[r²SCAN] Ca2Ni4SnAs3 [P-4m2]: plasma frequency = 4.26 eV, rms Fermi velocity = 4.51 ×10⁵ m/s, resistivity times mean free path = 12.7 ×10⁻¹⁶ Ω m², lowest plasma frequency = 3.77 eV, highest plasma frequency = 4.49 eV, resistivity times mean free path along best axis = 11.6 ×10⁻¹⁶ Ω m²
[r²SCAN] SrNi6Zn6 [Immm]: plasma frequency = 3.63 eV, rms Fermi velocity = 3.68 ×10⁵ m/s, resistivity times mean free path = 14.9 ×10⁻¹⁶ Ω m², lowest plasma frequency = 2.77 eV, highest plasma frequency = 4.67 eV, resistivity times mean free path along best axis = 10.1 ×10⁻¹⁶ Ω m²
[r²SCAN] ordered Hf0.5Ti0.5As [P6_3mc]: plasma frequency = 2.58 eV, rms Fermi velocity = 3.44 ×10⁵ m/s, resistivity times mean free path = 27.7 ×10⁻¹⁶ Ω m², lowest plasma frequency = 2.00 eV, highest plasma frequency = 2.83 eV, resistivity times mean free path along best axis = 24.3 ×10⁻¹⁶ Ω m²
[r2SCAN+U] cubic quadruple perovskite PbMn7O12: plasma frequency = 2.70 eV, rms Fermi velocity = 4.83 ×10⁵ m/s, resistivity times mean free path = 32.8 ×10⁻¹⁶ Ω m², spin polarisation of current = 100 %
[r2SCAN+rVV10] Sr2SnSbSe5 [Cmc2_1]: plasma frequency = 2.13 eV, rms Fermi velocity = 5.32 ×10⁵ m/s, resistivity times mean free path = 64.6 ×10⁻¹⁶ Ω m², lowest plasma frequency = 0.28 eV, highest plasma frequency = 3.57 eV, resistivity times mean free path along best axis = 24.5 ×10⁻¹⁶ Ω m²
[r²SCAN] L12 ScAl3: plasma frequency = 5.94 eV, rms Fermi velocity = 8.86 ×10⁵ m/s, resistivity times mean free path = 13.2 ×10⁻¹⁶ Ω m²
[r²SCAN] Sr2In2Ga [C2/m]: plasma frequency = 2.68 eV, rms Fermi velocity = 4.94 ×10⁵ m/s, resistivity times mean free path = 35.1 ×10⁻¹⁶ Ω m², lowest plasma frequency = 1.77 eV, highest plasma frequency = 3.64 eV, resistivity times mean free path along best axis = 18.9 ×10⁻¹⁶ Ω m²
[r²SCAN] HfPt2Cu [Pmmn]: plasma frequency = 5.23 eV, rms Fermi velocity = 6.66 ×10⁵ m/s, resistivity times mean free path = 13.0 ×10⁻¹⁶ Ω m², lowest plasma frequency = 3.85 eV, highest plasma frequency = 6.28 eV, resistivity times mean free path along best axis = 9.48 ×10⁻¹⁶ Ω m²
[r²SCAN] ScMgMo [P4/nmm]: plasma frequency = 3.99 eV, rms Fermi velocity = 4.37 ×10⁵ m/s, resistivity times mean free path = 14.5 ×10⁻¹⁶ Ω m², lowest plasma frequency = 2.76 eV, highest plasma frequency = 4.48 eV, resistivity times mean free path along best axis = 12.2 ×10⁻¹⁶ Ω m²
[r²SCAN] Sc2RuZn3 [R-3m]: plasma frequency = 4.58 eV, rms Fermi velocity = 4.83 ×10⁵ m/s, resistivity times mean free path = 11.7 ×10⁻¹⁶ Ω m², lowest plasma frequency = 3.92 eV, highest plasma frequency = 4.87 eV, resistivity times mean free path along best axis = 10.3 ×10⁻¹⁶ Ω m²
[r²SCAN] TbNi2Si2 [I4/mmm]: plasma frequency = 5.05 eV, rms Fermi velocity = 4.77 ×10⁵ m/s, resistivity times mean free path = 10.3 ×10⁻¹⁶ Ω m², lowest plasma frequency = 4.57 eV, highest plasma frequency = 5.88 eV, resistivity times mean free path along best axis = 8.30 ×10⁻¹⁶ Ω m²
[r²SCAN] Sc2RhPtAl4 [Amm2]: plasma frequency = 4.14 eV, rms Fermi velocity = 4.53 ×10⁵ m/s, resistivity times mean free path = 14.0 ×10⁻¹⁶ Ω m², lowest plasma frequency = 3.54 eV, highest plasma frequency = 4.66 eV, resistivity times mean free path along best axis = 11.9 ×10⁻¹⁶ Ω m²
[r²SCAN] La3PbC [Pm-3m]: plasma frequency = 2.93 eV, rms Fermi velocity = 4.37 ×10⁵ m/s, resistivity times mean free path = 25.1 ×10⁻¹⁶ Ω m²
[r²SCAN] LaZr3N4 [P6_3/mmc]: plasma frequency = 4.98 eV, rms Fermi velocity = 6.42 ×10⁵ m/s, resistivity times mean free path = 13.6 ×10⁻¹⁶ Ω m², lowest plasma frequency = 4.83 eV, highest plasma frequency = 5.28 eV, resistivity times mean free path along best axis = 12.0 ×10⁻¹⁶ Ω m²
[r²SCAN] Cr2TiS4 [C2/m]: plasma frequency = 0.86 eV, rms Fermi velocity = 1.75 ×10⁵ m/s, resistivity times mean free path = 128 ×10⁻¹⁶ Ω m², lowest plasma frequency = 0.57 eV, highest plasma frequency = 1.18 eV, resistivity times mean free path along best axis = 71.1 ×10⁻¹⁶ Ω m²
[r²SCAN] TiPdAg2 [P4mm]: plasma frequency = 3.95 eV, rms Fermi velocity = 4.04 ×10⁵ m/s, resistivity times mean free path = 14.2 ×10⁻¹⁶ Ω m², lowest plasma frequency = 3.92 eV, highest plasma frequency = 4.01 eV, resistivity times mean free path along best axis = 13.3 ×10⁻¹⁶ Ω m²
[r²SCAN] MgAg3Al [P2_1/c]: plasma frequency = 5.88 eV, rms Fermi velocity = 8.84 ×10⁵ m/s, resistivity times mean free path = 13.4 ×10⁻¹⁶ Ω m², lowest plasma frequency = 5.33 eV, highest plasma frequency = 6.32 eV, resistivity times mean free path along best axis = 12.2 ×10⁻¹⁶ Ω m²
[r²SCAN] Hf2CoNi6 [C2/m]: plasma frequency = 3.41 eV, rms Fermi velocity = 2.71 ×10⁵ m/s, resistivity times mean free path = 12.7 ×10⁻¹⁶ Ω m², lowest plasma frequency = 3.21 eV, highest plasma frequency = 3.69 eV, resistivity times mean free path along best axis = 11.1 ×10⁻¹⁶ Ω m²
[r²SCAN] HfNi4Al8 [I4/mmm]: plasma frequency = 4.15 eV, rms Fermi velocity = 4.65 ×10⁵ m/s, resistivity times mean free path = 14.5 ×10⁻¹⁶ Ω m², lowest plasma frequency = 4.12 eV, highest plasma frequency = 4.21 eV, resistivity times mean free path along best axis = 13.2 ×10⁻¹⁶ Ω m²
[r2SCAN+rVV10] Ba6P2Br3Cl [C2/m]: plasma frequency = 2.85 eV, rms Fermi velocity = 5.55 ×10⁵ m/s, resistivity times mean free path = 34.9 ×10⁻¹⁶ Ω m², lowest plasma frequency = 2.75 eV, highest plasma frequency = 2.96 eV, resistivity times mean free path along best axis = 32.5 ×10⁻¹⁶ Ω m²
[r²SCAN] BaPdSi4 [C2/m]: plasma frequency = 2.64 eV, rms Fermi velocity = 6.11 ×10⁵ m/s, resistivity times mean free path = 45.1 ×10⁻¹⁶ Ω m², lowest plasma frequency = 1.61 eV, highest plasma frequency = 3.12 eV, resistivity times mean free path along best axis = 34.1 ×10⁻¹⁶ Ω m²
[r²SCAN] Ba8Pt2Ag3 [C2/m]: plasma frequency = 1.98 eV, rms Fermi velocity = 3.13 ×10⁵ m/s, resistivity times mean free path = 41.7 ×10⁻¹⁶ Ω m², lowest plasma frequency = 1.84 eV, highest plasma frequency = 2.07 eV, resistivity times mean free path along best axis = 38.5 ×10⁻¹⁶ Ω m²
[r2SCAN+rVV10] ordered Cs0.5Na0.5Sb [Pnma]: plasma frequency = 1.00 eV, rms Fermi velocity = 3.08 ×10⁵ m/s, resistivity times mean free path = 169 ×10⁻¹⁶ Ω m², lowest plasma frequency = 0.63 eV, highest plasma frequency = 1.45 eV, resistivity times mean free path along best axis = 90.0 ×10⁻¹⁶ Ω m²
[r²SCAN] V2Ru3Ir [P2/m]: plasma frequency = 5.14 eV, rms Fermi velocity = 4.20 ×10⁵ m/s, resistivity times mean free path = 8.82 ×10⁻¹⁶ Ω m², lowest plasma frequency = 3.48 eV, highest plasma frequency = 6.51 eV, resistivity times mean free path along best axis = 5.65 ×10⁻¹⁶ Ω m²
[r²SCAN] Sr2YPt4Ga3 [P-4m2]: plasma frequency = 3.76 eV, rms Fermi velocity = 4.59 ×10⁵ m/s, resistivity times mean free path = 17.0 ×10⁻¹⁶ Ω m², lowest plasma frequency = 2.43 eV, highest plasma frequency = 4.27 eV, resistivity times mean free path along best axis = 13.4 ×10⁻¹⁶ Ω m²
[r²SCAN] La7Co2Zn2 [Cmmm]: plasma frequency = 2.92 eV, rms Fermi velocity = 2.87 ×10⁵ m/s, resistivity times mean free path = 18.0 ×10⁻¹⁶ Ω m², lowest plasma frequency = 2.65 eV, highest plasma frequency = 3.10 eV, resistivity times mean free path along best axis = 15.4 ×10⁻¹⁶ Ω m²
[r2SCAN+rVV10] AlSbSe4 [C2/m]: plasma frequency = 1.85 eV, rms Fermi velocity = 3.17 ×10⁵ m/s, resistivity times mean free path = 54.4 ×10⁻¹⁶ Ω m², lowest plasma frequency = 1.50 eV, highest plasma frequency = 2.31 eV, resistivity times mean free path along best axis = 39.6 ×10⁻¹⁶ Ω m²
[r²SCAN] Tb4PdGa12 [Im-3m]: plasma frequency = 3.58 eV, rms Fermi velocity = 6.53 ×10⁵ m/s, resistivity times mean free path = 26.9 ×10⁻¹⁶ Ω m²
[r²SCAN] Pd8GaGe2 [C2/m]: plasma frequency = 4.74 eV, rms Fermi velocity = 5.70 ×10⁵ m/s, resistivity times mean free path = 13.1 ×10⁻¹⁶ Ω m², lowest plasma frequency = 4.13 eV, highest plasma frequency = 5.26 eV, resistivity times mean free path along best axis = 11.2 ×10⁻¹⁶ Ω m²
[r2SCAN+rVV10] Y8PTe4S3 [R-3m]: plasma frequency = 2.89 eV, rms Fermi velocity = 5.57 ×10⁵ m/s, resistivity times mean free path = 35.6 ×10⁻¹⁶ Ω m², lowest plasma frequency = 1.70 eV, highest plasma frequency = 3.33 eV, resistivity times mean free path along best axis = 27.4 ×10⁻¹⁶ Ω m²
[r²SCAN] BaIn2Ga [Amm2]: plasma frequency = 3.64 eV, rms Fermi velocity = 5.84 ×10⁵ m/s, resistivity times mean free path = 23.6 ×10⁻¹⁶ Ω m², lowest plasma frequency = 3.25 eV, highest plasma frequency = 3.83 eV, resistivity times mean free path along best axis = 21.1 ×10⁻¹⁶ Ω m²
[r2SCAN+rVV10] In2Bi [Fmmm]: plasma frequency = 8.11 eV, rms Fermi velocity = 13.1 ×10⁵ m/s, resistivity times mean free path = 10.3 ×10⁻¹⁶ Ω m², lowest plasma frequency = 7.21 eV, highest plasma frequency = 8.67 eV, resistivity times mean free path along best axis = 8.80 ×10⁻¹⁶ Ω m²